(111)-oriented germanium passivated with one hydrogen atom on each topmost atom, ordered monolayer of the alkene C14H28 (Ge-H* + R-CH=CH2 → Ge-CH2CH2R*, R = dodecyl), molecules packed at 3.61 per nm², 1 to a cell | r²SCAN+rVV10 on rev-vdW-DF2 geometries (remark: not checked against measurements) | reaction energy per molecule relative to the uncoated surface and gas-phase molecules (negative = favorable): -2.38 eV
TeZn [F-43m], antiphase domain boundary on (112), with a lateral rigid-body shift off the ideal structure, averaged over both inequivalent boundaries | PBEsol on r²SCAN geometries (remark: not checked against measurements) | fault energy per unit area: 1263 mJ/m²
zero-bias MIM junction of FE Hf₀.₅Zr₀.₅O₂(001) (Pca2_1) with W(110) on both sides, 8 cation planes thick, ordered alloy, bcc W strained to fit the film, abrupt single-domain model, polarization counted from cubic fluorite, with V in place of all the outermost cations and 1/2 O added for each outermost cation at its top interface, at the bottom electrode | spin-polarized r²SCAN+rVV10 on geometries relaxed without spin (remark: the same calculation in r2SCAN+rVV10 missed its lab check; sensitive to spin; includes any change in the interface's bonding) | ΔΦB for electrons (P away from electrode − P toward electrode): -0.41 eV
overall reaction 5 Ti[CH₃CH(CH₃)O]4(g) + 3 SiH₃N(CH₃)₂(g) → Ti₅Si₃(s) + 20 CH₃C(CH₃)O(g) + 3 CH₃NCH₂(g) + 16 H₂(g) | r²SCAN+rVV10//rev-vdW-DF2 (remark: this method missed its lab check, putting depositions too far uphill) | reaction energy (electronic): 36.97 eV | free energy change of the reaction at 200 °C, 1 bar of each gas: 10.58 eV | free energy change of the reaction at 300 °C, 1 bar of each gas: 5.96 eV | free energy change of the reaction at 400 °C, 1 bar of each gas: 1.33 eV
InAlP2 [P-4m2], Hf on Al's site | DD-RSH-CAM (remark: a lower state may be missing; a further charge may be stable; this method missed its lab check) | q_max (stable charge states): 1 e
Nb_i (intralayer) in free-standing monolayer 2H-MoS₂ | rev-vdW-DF2 (remark: the same atoms are lower as another defect; such values missed their lab check) | (0/-) level relative to the valence band maximum: 1.11 eV | (0/-) level's depth below the conduction band minimum: 0.62 eV | absolute (0/-1) transition level (vacuum level = 0): -5.05 eV
reaction Ru(EtCp)(dmpd)* → Ru(EtCp)* + dmpd* on Ru(10-15) precovered with 1.2 dmpd per nm², 1.69 nm² cell, dmpd: 2,4-dimethylpentadienyl | r²SCAN+rVV10//rev-vdW-DF2 (remark: the same calculation in rev-vdW-DF2 missed its lab check on clean surfaces' barriers) | activation barrier relative to the adsorbed reactant: 0.16 eV | energy of the activated complex relative to the reactant in the gas phase: -2.53 eV
Co [Fm-3m], Ti_Co + O_i defect complex, supercell, N_sites = 108 | PBEsol on rescaled r²SCAN geometries (remark: not checked against measurements; only an order of magnitude, with no vibrational entropy) | common logarithm of the equilibrium pair formation constant at 100 °C (pairs over the product of unbound solutes, each normalised per host atom, at infinite dilution): 10.7 | common logarithm of the equilibrium pair formation constant at 400 °C (pairs over the product of unbound solutes, each normalised per host atom, at infinite dilution): 6.3
gaseous TiCl3(OiPr), name: trichloro(isopropoxo)titanium | binary-encounter-Bethe (BEB) theory on G0W0 levels//ωB97X-D3(BJ) (remark: not checked against measurements) | σ_ion (total, electron impact, 100 eV): 22.9 Å² | σ_ion (total, electron impact, 200 eV): 18.2 Å² | σ_ion (total, electron impact, 500 eV): 10.7 Å² | σ_ion (total, electron impact, 1000 eV): 6.45 Å²
wet-etch step in which aqueous F⁻ breaks the Ti-O bond of the TiO₂ cluster model Ti(OH)₃-OTi(OH)₃, 1 extra explicit water, etchant concentration 1 mol dm⁻³, route on which the metal binds the new group first | ωB97M-V/SMD//B3LYP-D4 (remark: this method missed its lab check; the change with temperature is unreliable; the metal has fewer neighbors than in many solids, so may react far more easily than its film; the metal may hold too few waters; with so few waters the barrier may be far off; ωB97M-V's barriers on metals are below measured ones; forms with a further bridge, which can be much lower, were left out) | Gibbs energy of activation at 80 °C taken as the largest increase from the reactants or any preceding minimum: 42.5 kJ mol⁻¹ | decadic logarithm of the Eyring–Polanyi rate per bond in s⁻¹ at 80 °C with etchant at 1 mol dm⁻³: 6.6
(-111) facet of monoclinic HfO₂ hydroxylated to 2.3 terminal and 2.3 bridging OH sites per nm², band of the O-H stretch of hydrogen-bonded OH bonded to two Hf (one mode per cell) at the reacting site after the step OH* + MeSO3H → O3SMe* + H2O, simulation cell of 1.3 nm² | DFT (PBEsol) (remark: not checked against measurements; the product may have lower forms) | IR band intensity per simulation cell (electric field along the surface normal): 100 km/mol
CW [P-6m2], vacancy-mediated migration of Re, substitutional on the W site, paired with V_W | optB86b-vdW on r²SCAN geometries (remark: the same calculation in r2SCAN missed its lab check) | diffusion activation energy at constant vacancy concentration: 3.98 eV
CH₃OH* dissociation into CH₃* and OH* on Cl-precovered Mo(321) (7.2 Cl/nm²), A = 1.11 nm² | r²SCAN+rVV10//rev-vdW-DF2 (remark: the same calculation in rev-vdW-DF2 missed its lab check on clean surfaces' barriers; any barrier to entering the layer is left out) | energy of the activated complex relative to the reactant in the gas phase: -0.20 eV
amorphous SiOₓ with x = 1.5 (modelled as Si44O66), reaction Si-Si + HCl → Si-Cl + H-Si of one molecule with one Si-Si bond, at one 2.3 Å bond picked for a low transition state, with the attacked Si bonded to 2 O and 2 Si, and the leaving Si to 3 O and 1 Si at angles of 107°, 108° and 116° to the bond | PBE0-D3(BJ) on r²SCAN+rVV10 geometries (remark: not checked against measurements; the glass is a bond-switching model) | initial-state energy (molecule next to the bond) referenced to the free gas and the bare glass: -0.39 eV
zinc-blende SiGe [F-43m], interstitial Cu, an ordered alloy, net spin 0 μB at charge +1 and 1 μB at charge 0 | DD-r²SCAN | (+/0) level relative to the valence band maximum: 0.82 eV | (+/0) level's depth below the conduction band minimum: 0.28 eV
(Ca, Si)-codoped w-Al₀.₇₅Sc₀.₂₅N with Ca on 2.08% and Si on 2.08% of cation sites, zero stress, single Al₃₄Sc₁₂SiCaN₄₈ SQS, lowest-energy unconstrained switching path found, 48 f.u. reversed | HSE06 on r²SCAN+rVV10 geometries | calculated energy gap (at the transition state): 4.43 eV